DFT results

At the RPBE level, substitutional Ti on the Si site at the Si-terminated CoSi₂(111)/Ru(0001) coincidence interface (one impurity atom per 0.86 nm², near-coincidence match of 7:13 surface cells, in-plane rotation 5.2°, misfit accommodated by straining the ruthenium 2% and 2%) (remark: not checked against measurements; an idealized interface, with no sites tried inside the Ru) shows an E_seg at the most stable segregation site, relative to a substitutional site in bulk CoSi₂ (negative if bound) of -0.49 eV. At the r²SCAN level, Ag on the Co site at the CSL interface between Si-terminated CoSi₂(111) and β-Si₃N₄(0001) (substituting on the most compressed Co site, one solute atom per 0.49 nm², matched at 4:1 surface cells, rotated by 0°, Si₃N₄ strained by -1.2% and -1.2%) (remark: not checked against measurements; an idealized interface, with no sites tried inside the Si3N4; depends on the coverage, as the cell is narrow) shows a solute binding energy relative to a substitutional site in bulk CoSi₂, negative if bound of 0.01 eV. At the r²SCAN level, Mn in place of Co at the Σ9 (CSL) (221)[1-10] symmetric tilt GB of fluorite CoSi₂ (solute on the Co site 0.6 Å away from the interface plane, boundary area of 1.27 nm² per solute atom) (remark: not checked against measurements; it has split into two defects; the solute relaxes over 1 Å off that site) shows a solute binding energy relative to a substitutional site in bulk CoSi₂, negative if bound of -0.65 eV. At the r²SCAN level, Cu_Si at the CoSi₂(111) (Si-terminated)/TaN(0001) (WC-type, N-terminated) coincidence interface (most open Si site, solute density 1/0.86 nm⁻², coincidence cell 7:12, twist 10.9°, ε(TaN) = -2.2%, -2.2%) (remark: not checked against measurements; an idealized interface, with no sites tried inside the TaN; a lower structure may exist; the clean interface may be only metastable) shows a solute binding energy relative to a substitutional site in bulk CoSi₂, negative if bound of -0.51 eV. At the r²SCAN level, Ti substituting for Si at the coincidence interface of Si-terminated CoSi2(111) with Ti(0001) (one impurity atom per 0.86 nm², near-coincidence match of 7:12 surface cells, in-plane rotation 10.9°, misfit accommodated by straining the titanium -2.2% and -2.2%) (remark: not checked against measurements; an idealized interface, with no sites tried inside the Ti; the partner has distorted; the host has moments that may be an artifact; the interface was relaxed in a higher electronic state) shows an E_seg at the most stable segregation site, relative to a substitutional site in bulk CoSi₂ (negative if bound) of -0.45 eV.